First-principles data

compound  space group  functional  share of Rashba's pattern in the conduction edge's spins in r2SCAN [%]  valley splitting of the valence edge in r2SCAN [meV]
Sb2Si3S6  P-1  r2SCAN with spin-orbit coupling  0.00  0.000